When trigonal ordered GaSe$_{0.25}$S$_{0.75}$ [P3m1, trigonal] (-1.2% uniaxial deformation along [1$\bar{1}$00]) is calculated with HSE06@PBE, the theoretical energy gap is 2.07 eV.